Calculated properties

Q: What does r2SCAN meta-GGA give for layered hexagonal (held flat) AlN with Li on 12.5% of the cation sites and Si on 25% of the cation sites (stress-free, one quasi-random Al30Si12Li6N48 cell) (remark: not checked against measurements)?
A: The cell length a is 3.292 Å and the unit-cell dimension along the c axis is 4.057 Å.

Task: estimate the r²SCAN+rVV10 result for layered hexagonal (held flat) Al0.67Sc0.33N with Zn on 4.17% of the cation sites and O on 4.17% of the anion sites (stress-free, one quasi-random Al30Sc16Zn2N46O2 cell) (remark: not checked against measurements).
Answer: cell length a 3.427 Å and unit-cell dimension along the c axis 4.313 Å

Q: What does DFT (PBEsol) give for rutile TiO2 with 1 Sc for Ti and 1 interstitial Li in 16 formula units (lowest arrangement found, stress-free, space group P1, the ideal rutile cell's axes a ≤ b) (remark: not checked against measurements; the rutile cell can't hold a distortion that may lower it)?
A: The a-axis length is 4.601 Å, the unit cell parameter b is 4.662 Å, the length of lattice vector c is 2.949 Å, the V/Z is 31.63 Å³ and the largest departure of a unit-cell angle from 90° is 0.2 degrees.

Q: What does r²SCAN+rVV10 give for the 8-formula-unit perovskite BaZrO$_3$ cell containing 2 Y in place of Zr and 1 vacant O site (minimum-energy configuration among those tried, full stress relaxation, space group 25, pseudocubic axes a ≤ b ≤ c) (remark: not checked against measurements)?
A: The a-axis length is 4.195 Å, the unit cell parameter b is 4.230 Å, the length of lattice vector c is 4.247 Å, the V/Z is 75.36 Å³ and the average bond angle at anions shared by neighboring octahedra is 170.0 degrees.